When the gas-phase ion-pair formation e⁻ + MoF6 → MoF5⁺ + F⁻ + e⁻ is calculated with PBE0-D3(BJ)//ωB97X-D3(BJ) (remark: not checked against measurements), the minimum energy thermochemically required for the reaction at 0 K is 10.45 eV.

We ran ωB97M-V//ωB97X-D3(BJ) on the gas-phase dissociative ionization e⁻ + SiCl2(SMe) → SiCl2 + SMe⁺ + 2 e⁻ (remark: not checked against measurements) and found that its minimum energy thermochemically required for the reaction at 0 K is 10.96 eV.

When the band of the Mo-N stretch of N bonded to Mo and Si (mixed with the twist of NH2 bonded to two Si; one mode per cell) at the reacting site before the step N-MoCl4* + NH3 → N-MoCl3(NH2)* + HCl (earlier: MoCl5 binds at N-H and loses Cl as HCl; one surface proton had also moved) on β-phase Si₃N₄ (0001) surface with areal densities of 6.0 NH₂/nm² and 6.0 NH/nm² (in-plane cell area of 1.5 nm²) is calculated with r2SCAN+rVV10 (remark: such values missed their lab check in r2SCAN+rVV10), the ν̃_harm is 1090 cm⁻¹.

We ran HSE06-D3(BJ)//r2SCAN+rVV10 with a ωB97M-V cluster correction on the etch step (*Si)GeBr3 + H2O(g) → *SiH + GeBr3(OH)(g) (H2O breaking the last Ge-Si back bond) on Si(111), with one H on each top Si atom (1.15 nm² cell) (remark: not checked against measurements) and found that its binding energy of the reactant to the surface (negative if bound) is -0.23 eV, its energy of the separated products relative to the separated reactants is 0.71 eV, its ΔE_rxn from isolated reactants to adsorbed products (before desorption) is 0.26 eV and its desorption energy of the gas-phase product is 0.46 eV.

When the reaction [C4H9O3P]H* + MoO2Cl2 → [C4H9O3P]MoO2Cl* + HCl at a full inhibitor layer of butylphosphonic acid (bound by BuPO3H2 + OH* → PC4H10O3* + H2O; 0.7 per nm²) on amorphous SiO₂ with a methylated surface, used as a model of SiOCH, having 2.8 Si-CH₃ and 1.4 OH per square nanometer (A = 1.45 nm² per cell) is calculated with ωB97M-V//r2SCAN+rVV10 (remark: not checked against measurements; from a constrained structure, not a true saddle; one patch of a glass that a learned potential made; the constraint may raise the top; the slab may have a lower form), the saddle-point energy relative to the isolated reactants is -0.28 eV and the E_TS − E_IS, with the adsorbed state as initial state (IS) is 0.65 eV.

We ran HSE06-D3//r2SCAN+rVV10 on InMe3 adsorbed on diamond(100)-(2×1), with one H on each dimer atom (coverage 0.99 per nm², intact) (remark: not checked against measurements) and found that its binding energy to the surface (negative if bound) is -0.55 eV.

We ran r2SCAN+rVV10//rev-vdW-DF2 on CCHCCHO* dissociation into CCHO* and CHC* on Mo(321) (remark: the same calculation in rev-vdW-DF2 missed its lab check) and found that its E_a from the adsorbed reactant is 0.50 eV.

We ran DFT (LDA) on the polar Pca2₁ phase of Hf₀.₅Zr₀.₅O₂ with 6.25 cat.% Ti (biaxially strained (0%) (001) film, one Hf₁₅Zr₁₅Ti₂O₆₄ special quasi-random supercell, monodomain state, direction 1 the long axis and direction 3 the polar axis, with P measured from fluorite) (remark: not checked against measurements) and found that its piezoelectric stress coefficient e33 is -1.70 C/m2, its piezoelectric stress coefficient e31 is -1.62 C/m2, its piezoelectric stress coefficient e32 is -1.71 C/m2, its piezoelectric stress coefficient e15 is -0.28 C/m2 and its piezoelectric stress coefficient e24 is 0.80 C/m2.

When an indium substitutional on silicon in zinc blende silicon carbide is calculated with DFT (r2SCAN), the d_min(In–C), q = 0 is 2.09 Å, the indium displacement from the lattice site in the 0 charge state is 0.11 Å, the d_min(In–C), q = -1 is 2.11 Å and the indium displacement from the lattice site in the -1 charge state is 0.00 Å.

When tmeda adsorbed on Al/Co-terminated CoAl(110) (tmeda: tetramethylethylenediamine) is calculated with detailed balance with unit sticking on rev-vdW-DF2 (remark: this method missed its lab check on binding energies), the log10 k_des(200 °C) in s⁻¹ is 5.2, the log10 k_des(300 °C) in s⁻¹ is 7.5 and the log10 k_des(400 °C) in s⁻¹ is 9.1.

We ran r2SCAN+rVV10 on the etch step *Ti + *OH + HCl(g) → *Ti-Cl + H2O(g) (HCl turning OH into H2O) on TiN(111), with a full layer of O in the places of the next N, and H on one O in three (surface area of 0.93 nm² per cell) and found that its change in zero-point energy on adsorption, before reaction is 0.03 eV.

When the reaction S(surface) + 1/2 Cl2(g) → Cl(surface) + 1/2 S2(g) on Cl-substituted monolayer MoS₂ with 8.6 S atoms per nm² replaced (surface area of 1.40 nm² per cell) is calculated with rev-vdW-DF2//r2SCAN+rVV10 (remark: not checked against measurements; a rebuilt layer, which a real surface needn't reach), the mean energy change of the reaction on going from zero to this coverage is 1.21 eV.

When an O atom (bonded to 2 Ga and 1 Zn; 3.42 Å from the defect) at interstitial H (charge -1; as a hydroxyl; nearest metals Ga at 2.5 Å, Ga at 2.7 Å, In at 2.7 Å, Zn at 2.7 Å and Ga at 2.8 Å) in non-crystalline InGaZnO₄ is calculated with LAK on r2SCAN geometries (remark: such values missed their lab check; a learned potential made the glass; it may ionize in a larger cell; metals trap two of the electrons, and in HSE06 such forms are almost never as stable as charge +1; includes a lasting rearrangement of the glass), the C_Q(¹⁷O) is 5.43 MHz.

When the reaction O-H* + Ru(tmm)(CO)3 → O-Ru(CO)3(tmm·H)* (Ru(tmm)(CO)3 = tricarbonyl(trimethylenemethane)ruthenium) at a full inhibitor layer of 3-hexyne (bound by hexyne + H* → C6H11*; 2.5 per nm²), less one molecule per cell, on a-HfO₂ (6.7 OH/nm²) (at a gas pressure of 10 Pa, in a 1.19 nm² simulation cell) is calculated with transition-state theory on r2SCAN+rVV10 (remark: not checked against measurements; from a constrained structure, not a true saddle; one patch of a glass that a learned potential made; the product can fall back, so it assumes a further step that takes 1 s; the true top may be higher; with estimated vibrations), the log10 of the net rate per site in s⁻¹ at 150 °C, ignoring competing reactions is -12.9, the log10 of the net rate per site in s⁻¹ at 250 °C, ignoring competing reactions is -13.2 and the log10 of the net rate per site in s⁻¹ at 350 °C, ignoring competing reactions is -13.4.

When the reaction COH* → CO* + H* on Si-terminated tetragonal WSi2(112) is calculated with optB88-vdW//rev-vdW-DF2 (remark: not checked against measurements), the reaction energy with each species adsorbed separately is -0.62 eV.

We ran r2SCAN-D4/SMD//B3LYP-D4 on HO₂⁻-induced Si–O scission in Si(OH)₂F-OSiH₃ (a cluster mimicking SiO₂) in aqueous medium via a pathway that preserves the reagent's O–O bond (3 additional explicit water molecules, 1 M etchant, associative mechanism) (remark: this method missed its lab check; the change with temperature is unreliable) and found that its log10 of the per-bond transition state theory rate in s⁻¹ at 80 °C in 1 M etchant is 3.5.